First-principles data

Mo3Nb2VS12, free-standing 2D crystal | DFT (PBE) | mean nearest-neighbour distance 2.403 Å | vertical distance between the top and bottom atoms 3.136 Å | lattice constant a 6.508 Å | cell parameter along the b axis 8.607 Å | mean interatomic distance between vanadium and its 6 nearest neighbouring atoms 2.372 Å | mean interatomic distance between niobium and its 6 nearest neighbouring atoms 2.461 Å
Ti2NbN3 (No. 71), (001) facet, 9.1 Å film | DFT (PBEsol) | workfunction 3.53 eV
WMo3S8 (No. 187) | PBE+D3(BJ) | calculated max. energy gap near EF 0.781 eV | calculated energy of the lowest unoccupied state relative to the highest occupied state 0.781 eV
Rb4PCl (No. 31), (100) facet, 10.7 Å film | DFT (PBEsol) | CBM depth below vacuum 1.91 eV